crystal	space group	method	electronic density of states near the Fermi level (within about 0.2 eV) [states/eV per atom]
TiReS₂Se₂	P6̄m2	LDA	0.585